DFT results

Task: estimate the transition-state theory on ωB97M-V//r2SCAN+rVV10 result for the reaction SnH4(g) + H* → SnH3* + H2(g) (exchange with a surface group; the molecule's Sn atom gives one of its own H atoms to the leaving group, and takes the surface's) at a surface Si atom on H-covered Si(001)-2×1 (2.36 nm² cell) (remark: not checked against measurements).
Answer: base-10 logarithm of the rate constant (s⁻¹) at 800 °C, with the adsorbed state as the initial state 3.6

Q: What does HISS give for the H_i-Zr_Hf complex in baddeleyite-type hafnium(IV) oxide (net spin 1 μB at charge 0 and 0 μB at charge -1, in a metastable form at charge -1) (remark: one charge is never the lowest (negative U); a lower electronic state was found; the host also self-traps holes; such values missed their lab check)?
A: The emission bandwidth at 0 K for hole capture by a center of charge -1 is 0.50 eV.

Q: What does r2SCAN+rVV10 give for the etch step (*NH)(*O)SiF2 + HCl(g) → (*O)SiClF2···*NH2 (HCl adding across the Si-N back bond; once the site has reacted with 1 HF) on amorphous Si2N2O with 1.7 NH2, 3.4 OH and 3.4 NH per nm² (at the Si that starts bonded to F at 1.58, F at 1.60, O at 1.62 and N at 1.68 Å, 1.18 nm² cell) (remark: one patch of a glass that a learned potential made; one site of one small amorphous model; other bonds change too; the saddle covers only a later part of the step; the surface is metastable, as it has a lower form)?
A: The zero-point correction to the activation barrier (from the start of the path) is -0.01 eV and the vibrational zero-point correction to the saddle-point energy relative to the infinitely separated reactants is 0.17 eV.

Q: What does LAK on r2SCAN geometries give for an In atom (bonded to 5 O; 3.84 Å from the defect) at an O vacancy (charge +2; the missing O was bonded to 2 In, 1 Ga and 1 Zn; nearest metals Zn at 2.1 Å, In at 2.5 Å, In at 2.5 Å, Ga at 2.7 Å and In at 3.5 Å) in amorphous indium gallium zinc oxide with an atomic ratio of In:Ga:Zn = 3:1:1 (remark: such values missed their lab check, which had only other elements; a learned potential made the glass; includes a lasting rearrangement of the glass)?
A: The ¹¹⁵In nuclear quadrupole coupling constant (C_Q) is 138 MHz.